Calculated properties

Task: estimate the r²SCAN+U result for Au5VO4 [P-1].
Answer: crystal density 10.93 g/cm³, decomposition energy (negative if stable) 113 meV/atom and DOS at EF 0.15 per eV per atom

In the lab, NbC (Fm-3m) shows a density of 7.6 g/cm³ (given as specific gravity) and a cohesive energy of 384 kcal/mol.
Q: What does DFT (r2SCAN) give for B1 NbC (NSP calculation)?
A: The crystal density is 7.74 g/cm³, the cohesive energy per atom is 7.66 eV per atom and the DOS at EF is 0.35 per eV per atom.

Task: estimate the r²SCAN+rVV10 result for Cu3Nb2N3S [#29].
Answer: crystal density 6.49 g/cm³, decomposition energy (negative if stable) 90 meV/atom, cohesive energy per atom 5.48 eV per atom and DOS at EF 0.31 per eV per atom

Q: What does DFT (r2SCAN) give for GaZr3N5 [Pbam]?
A: The crystal density is 5.84 g/cm³, the decomposition energy (negative if stable) is 83 meV/atom and the cohesive energy per atom is 6.34 eV per atom.

Q: What does DFT (r2SCAN) give for SmPd2Al2 [#129]?
A: The crystal density is 7.37 g/cm³, the decomposition energy (negative if stable) is 11 meV/atom and the DOS at EF is 0.62 per eV per atom.

Task: estimate the DFT (r2SCAN) result for Sm4EuNi3C [#11].
Answer: crystal density 7.70 g/cm³, decomposition energy (negative if stable) 87 meV/atom and DOS at EF 0.63 per eV per atom

Q: What does DFT (r2SCAN) give for Mg19SiO2N10 [#194]?
A: The crystal density is 2.69 g/cm³ and the cohesive energy per atom is 3.86 eV per atom.

Task: estimate the r²SCAN+rVV10 result for Zn2CrS4 [#11].
Answer: crystal density 3.85 g/cm³, decomposition energy (negative if stable) 74 meV/atom and cohesive energy per atom 3.66 eV per atom